According to PBEsol, Sr₂HfPbO₆ (I4/m, no. 87) has an atomic volume of 14.0 A^3/atom. At the PBEsol level, rocksalt strontium monoselenide (Fm3̄m, no. 225) shows a B_0 of 46 GPa. Measurements on it find a bulk modulus of 43 GPa (NaCl type, mean cation polyhedral modulus, equals crystal's by symmetry). According to B3LYP, ordered In₀.₇₅Ga₀.₂₅Se₀.₇₅S₀.₂₅ (P3m1, no. 156) ((0001) in-plane biaxial strain of -1.5%) has a computed band gap of 1.89 eV. According to WC, B1 zirconium(IV) carbide has a density of electronic states g(E) within roughly 0.2 eV on either side of the Fermi level of 0.152 states/eV per atom and a mean magnitude of the group velocity on the Fermi surface of 5.631 10⁵ m/s. According to PBEsol, BaPbN2C2S2Cl2 (Pm) has an atomic volume of 21.4 A^3/atom. At the SevenNet-l3i5 (machine-learned potential) level, Cu₂TlGaS₄ (I4̄, no. 82) shows an atomic volume of 21.0 A^3/atom. At the r2SCAN level, TaSi2 (Fm-3m) (remark: doubtful: it includes the strain energy of another functional's geometry) shows an energy relative to the P6222 phase of 931.0 meV atom⁻¹. According to PBE, TiSiC₂ (R3m, no. 160) (remark: doubtful: it includes the strain energy of another functional's geometry) has a heat of formation of -0.10 eV/atom.